an O vacancy near the interface of GeO2 on Ge(001), 0.9 Å into the amorphous GeO2 from interface 2, at a site bonded to 2 Ge / HSE06 (remark: one site in one model; one charge is only metastable; this method missed its lab check) / (0/-1) charge transition level above the Ge VBM 1.96 eV / (0/-1) charge transition level below the CBM of Ge -1.30 eV / thermodynamic charge-state transition energy (0/-1) measured from the valence band top of amorphous GeO₂ 5.16 eV / trap level (0/-1) below EC of a-GeO₂ 0.03 eV / (0/-2) charge transition level above the Ge VBM 1.32 eV / (0/-2) charge transition level below the CBM of Ge -0.65 eV
V_O–2H complex near the Al₂O₃/Ge(001) interface, in amorphous Al₂O₃, 0.4 Å from interface 1, where the upper (001) face of Ge meets Al₂O₃ / HSE06 (remark: one site in one model; a metastable level; includes a wider rearrangement of the stack; its rebonding leaves an atom further out short of a bond; this method missed its lab check) / (+2/+1) charge transition level above the Ge VBM 0.15 eV